HgAl2Se2 in R-3m / r2SCAN+rVV10 / net magnetic moment μ: 0.0 μ_B/atom